DFT results

r2SCAN gives Cu4La3Zn2 (space group C2/m) a La 5d orbital occupancy per atom of 2.5, an occupied La 5d band center relative to the Fermi level of -2.13 eV, a La 4f orbital occupancy per atom of 0.2, an occupied La 4f band center relative to the Fermi level of -1.58 eV, a Cu 3d orbital occupancy per atom of 9.7 and an occupied Cu 3d band center relative to the Fermi level of -3.19 eV.
r2SCAN gives Al4La2Pd3Zn (space group P-4m2) a Zn 3d orbital occupancy per atom of 9.9, an occupied Zn 3d band center relative to the Fermi level of -7.44 eV, an Al 3p orbital occupancy per atom of 2.2 and an occupied Al 3p band center relative to the Fermi level of -2.51 eV.
r²SCAN+rVV10 gives TlScSnCl6 (space group P312) a Tl 6s orbital occupancy per atom of 2.0, a band center ε_6s − E_VBM of occupied Tl states of -3.30 eV, a Tl 6p orbital occupancy per atom of 0.7, a Sc 3d orbital occupancy per atom of 1.5, a Sn 5s orbital occupancy per atom of 2.0 and a band center ε_5s − E_VBM of occupied Sn states of -4.29 eV.
r2SCAN gives Y2RhSnSi (space group C2/m) a Sn 5p orbital occupancy per atom of 3.0, an occupied Sn 5p band center relative to the Fermi level of -2.41 eV, a Si 3p orbital occupancy per atom of 2.8 and an occupied Si 3p band center relative to the Fermi level of -3.28 eV.
r2SCAN predicts that Cu3Ge2Sr (space group C2/m) has a Cu 3d orbital occupancy per atom of 9.7, an occupied Cu 3d band center relative to the Fermi level of -3.26 eV, a Ge 4s orbital occupancy per atom of 1.6, an occupied Ge 4s band center relative to the Fermi level of -8.73 eV, a Ge 4p orbital occupancy per atom of 3.6 and an occupied Ge 4p band center relative to the Fermi level of -2.92 eV.
r²SCAN+rVV10 predicts that CuMgTe3Y (space group P2_1/m) has an Y 4d orbital occupancy per atom of 1.9, a Cu 3d orbital occupancy per atom of 9.8, a band center ε_3d − E_VBM of occupied Cu states of -2.77 eV, a Te 5s orbital occupancy per atom of 1.8, a band center ε_5s − E_VBM of occupied Te states of -11.28 eV and a Te 5p orbital occupancy per atom of 4.9.
r²SCAN+rVV10 predicts that At4Ba8BiSb3 (space group R-3m) has a Ba 5p orbital occupancy per atom of 6.0, a band center ε_5p − E_VBM of occupied Ba states of -13.33 eV, a Bi 6s orbital occupancy per atom of 1.8, a band center ε_6s − E_VBM of occupied Bi states of -8.90 eV, a Bi 6p orbital occupancy per atom of 5.0 and a band center ε_6p − E_VBM of occupied Bi states of -0.36 eV.
r2SCAN gives Cu4MgPd (space group F-43m) a Pd 4d orbital occupancy per atom of 9.6, an occupied Pd 4d band center relative to the Fermi level of -2.70 eV, a Cu 3d orbital occupancy per atom of 9.8 and an occupied Cu 3d band center relative to the Fermi level of -3.02 eV.
r2SCAN gives Ag3GaZn12 (space group P4/mmm) a Ga 4p orbital occupancy per atom of 3.4 and an occupied Ga 4p band center relative to the Fermi level of -4.10 eV.
r2SCAN predicts that NaO4SiY (space group Pnma) has an Y 4d orbital occupancy per atom of 1.1, a band center ε_4d − E_VBM of occupied Y states of -2.58 eV, a Si 3p orbital occupancy per atom of 0.9, a band center ε_3p − E_VBM of occupied Si states of -3.55 eV, an O 2p orbital occupancy per atom of 5.1 and a band center ε_2p − E_VBM of occupied O states of -1.98 eV.
r²SCAN+U+rVV10 gives CH2CoO3 (space group R-3) an O 2p orbital occupancy per atom of 4.9 and a band center ε_2p − E_VBM of occupied O states of -4.31 eV.
r²SCAN+rVV10 gives Br8NaSn2Y (space group P2/m) an Y 4d orbital occupancy per atom of 1.7, a Sn 5s orbital occupancy per atom of 2.0, a band center ε_5s − E_VBM of occupied Sn states of -4.95 eV, a Sn 5p orbital occupancy per atom of 1.4, a Br 4p orbital occupancy per atom of 5.4 and a band center ε_4p − E_VBM of occupied Br states of -2.28 eV.
r²SCAN+rVV10 predicts that Ag3Se4Ti (space group P-43m) has an Ag 4d orbital occupancy per atom of 9.7, an occupied Ag 4d band center relative to the Fermi level of -3.76 eV, a Ti 3d orbital occupancy per atom of 2.8, an occupied Ti 3d band center relative to the Fermi level of -1.93 eV, a Se 4p orbital occupancy per atom of 4.6 and an occupied Se 4p band center relative to the Fermi level of -2.44 eV.
r2SCAN predicts that AsCoRh (space group P4/nmm) has an As 4p orbital occupancy per atom of 3.5 and an occupied As 4p band center relative to the Fermi level of -5.41 eV.
r2SCAN predicts that Ni7Sc3Zn2 (space group R-3m) has a Sc 3d orbital occupancy per atom of 1.9, an occupied Sc 3d band center relative to the Fermi level of -2.27 eV, a Ni 3d orbital occupancy per atom of 8.9, an occupied Ni 3d band center relative to the Fermi level of -2.03 eV, a Zn 3d orbital occupancy per atom of 9.9 and an occupied Zn 3d band center relative to the Fermi level of -7.57 eV.
r²SCAN+rVV10 predicts that C14H8Cl4K2O5 (space group C2/c) has an O 2p orbital occupancy per atom of 4.8, a band center ε_2p − E_VBM of occupied O states of -2.77 eV, a Cl 3p orbital occupancy per atom of 5.1 and a band center ε_3p − E_VBM of occupied Cl states of -3.01 eV.
r2SCAN gives BiO6SbSn (space group P312) a Bi 6s orbital occupancy per atom of 1.8, a band center ε_6s − E_VBM of occupied Bi states of -8.36 eV, a Bi 6p orbital occupancy per atom of 1.2, a band center ε_6p − E_VBM of occupied Bi states of -4.12 eV, a Sn 5s orbital occupancy per atom of 0.6 and a band center ε_5s − E_VBM of occupied Sn states of -6.89 eV.
r²SCAN+rVV10 predicts that C8H8O2S2 (space group P-1) has a S 3p orbital occupancy per atom of 3.7 and a band center ε_3p − E_VBM of occupied S states of -2.95 eV.
r2SCAN gives ScZr2Ti3N6 (space group C2/m) a N 2p orbital occupancy per atom of 4.2 and an occupied N 2p band center relative to the Fermi level of -5.16 eV.
r²SCAN+rVV10 gives AsSb2Se2 (space group C2/m) a Sb 5s orbital occupancy per atom of 1.8, a band center ε_5s − E_VBM of occupied Sb states of -8.83 eV, a Sb 5p orbital occupancy per atom of 2.7, an As 4s orbital occupancy per atom of 1.8, a band center ε_4s − E_VBM of occupied As states of -10.68 eV and an As 4p orbital occupancy per atom of 3.3.
r²SCAN+rVV10 gives Cl6K3NaRb2 (space group C2/m) a Rb 4p orbital occupancy per atom of 6.0, a band center ε_4p − E_VBM of occupied Rb states of -8.09 eV, a K 3p orbital occupancy per atom of 6.0, a band center ε_3p − E_VBM of occupied K states of -10.90 eV, a Cl 3p orbital occupancy per atom of 5.8 and a band center ε_3p − E_VBM of occupied Cl states of -0.47 eV.
r2SCAN gives Pd15ZnBi4 (space group P4/mmm) a Bi 6p orbital occupancy per atom of 2.9 and an occupied Bi 6p band center relative to the Fermi level of -4.78 eV.
r2SCAN predicts that Ga2La (space group P6/mmm) has a Ga 4p orbital occupancy per atom of 2.2 and an occupied Ga 4p band center relative to the Fermi level of -2.27 eV.
r²SCAN+U gives NiFe2(PO4)3 (space group R-3c) a Ni 3d orbital occupancy per atom of 8.1, an occupied Ni 3d band center relative to the Fermi level of -2.79 eV, a Fe 3d orbital occupancy per atom of 5.6, an occupied Fe 3d band center relative to the Fermi level of -5.73 eV, a P 3p orbital occupancy per atom of 1.0 and an occupied P 3p band center relative to the Fermi level of -5.12 eV.
r²SCAN+rVV10 predicts that K2ZnBr4 (space group P21) has a K 3p orbital occupancy per atom of 6.0, a band center ε_3p − E_VBM of occupied K states of -11.95 eV, a Zn 3d orbital occupancy per atom of 10, a band center ε_3d − E_VBM of occupied Zn states of -5.31 eV, a Br 4p orbital occupancy per atom of 5.7 and a band center ε_4p − E_VBM of occupied Br states of -1.15 eV.
r²SCAN+rVV10 gives C10H14MnO9 (space group P-1) a Mn 3d orbital occupancy per atom of 5.2, a band center ε_3d − E_VBM of occupied Mn states of -1.88 eV, a H 1s orbital occupancy per atom of 0.5, a band center ε_1s − E_VBM of occupied H states of -7.62 eV, a C 2p orbital occupancy per atom of 2.5 and a band center ε_2p − E_VBM of occupied C states of -6.51 eV.
r2SCAN gives Ca2Ni12As7 (space group P-6) a Ni 3d orbital occupancy per atom of 8.9, an occupied Ni 3d band center relative to the Fermi level of -2.14 eV, an As 4s orbital occupancy per atom of 1.7, an occupied As 4s band center relative to the Fermi level of -12.49 eV, an As 4p orbital occupancy per atom of 4.0 and an occupied As 4p band center relative to the Fermi level of -4.89 eV.
r2SCAN gives In4IrNiY2 (space group Amm2) an In 5s orbital occupancy per atom of 1.1, an occupied In 5s band center relative to the Fermi level of -6.09 eV, an In 5p orbital occupancy per atom of 2.3 and an occupied In 5p band center relative to the Fermi level of -2.97 eV.
r2SCAN predicts that AlNaNbO12P3 (space group R3c) has an Al 3p orbital occupancy per atom of 0.8, a band center ε_3p − E_VBM of occupied Al states of -5.67 eV, a Nb 4d orbital occupancy per atom of 2.5, a band center ε_4d − E_VBM of occupied Nb states of -5.00 eV, a P 3p orbital occupancy per atom of 1.1 and a band center ε_3p − E_VBM of occupied P states of -5.42 eV.
r2SCAN gives LaAuZn11 (space group C2/m) a La 5d orbital occupancy per atom of 3.4, an occupied La 5d band center relative to the Fermi level of -2.09 eV, a La 4f orbital occupancy per atom of 0.2, an occupied La 4f band center relative to the Fermi level of -1.91 eV, an Au 5d orbital occupancy per atom of 9.7 and an occupied Au 5d band center relative to the Fermi level of -5.38 eV.
r²SCAN+rVV10 gives C15H12AgF3N4O3S (space group P-1) a N 2p orbital occupancy per atom of 3.9, a band center ε_2p − E_VBM of occupied N states of -5.07 eV, a H 1s orbital occupancy per atom of 0.6, a band center ε_1s − E_VBM of occupied H states of -6.58 eV, a S 3p orbital occupancy per atom of 1.4 and a band center ε_3p − E_VBM of occupied S states of -7.03 eV.
r2SCAN predicts that BiCo2Sc5 (space group I4/mcm) has a Sc 3d orbital occupancy per atom of 1.9, an occupied Sc 3d band center relative to the Fermi level of -1.63 eV, a Co 3d orbital occupancy per atom of 7.9, an occupied Co 3d band center relative to the Fermi level of -1.86 eV, a Bi 6s orbital occupancy per atom of 1.7 and an occupied Bi 6s band center relative to the Fermi level of -11.54 eV.